formula & system & theory & remark & isotropic ⁶⁷Zn hyperfine coupling [MHz] & principal ⁶⁷Zn hyperfine value (smallest in size) [MHz] & principal ⁶⁷Zn hyperfine value (middle in size) [MHz] & principal ⁶⁷Zn hyperfine value (largest in size) [MHz] \\
\hline
non-crystalline In–Ga–Zn oxide with [In]:[Ga]:[Zn] = 4:2:3 & Zn atom (neighbours O at 1.89, 2.00, 2.02 and 2.03 Å; nearest metal Zn at 2.76 Å; 5.36 Å from the defect) at an O vacancy holding one H (charge 0; as H on metal; the missing O was bonded to 2 In and 2 Zn; nearest metals In at 1.9 Å, Zn at 2.2 Å, In at 2.3 Å, Zn at 2.3 Å and In at 3.3 Å) & DFT (r2SCAN) & not checked against measurements; a learned potential made the glass; the isotropic part lacks core polarization; this form is never the stable one in HSE06 & 7.1 & 6.4 & 6.8 & 8.1 \\